Calculated properties

We ran rVV10 on 1T-SiTe2 (remark: doubtful) and found that its density of states N(E) averaged over approximately E_F ± 0.4 eV is 0.513 states/eV per atom.